DFT results

r2SCAN+rVV10 gives the reaction O-H* + Ta(NtBu)(NEt2)3 → O-Ta(NtBu)(NEt2)2* + HNEt2 (first ligand exchange) on hydroxylated m-ZrO2(001) (7.5 bridging OH nm⁻²) (A = 1.07 nm² per surface cell) a zero-point energy correction to the adsorption energy before reaction of -0.01 eV and a zero-point vibrational energy (ZPVE) correction to the reaction energy between separated reactants and separated products of -0.01 eV.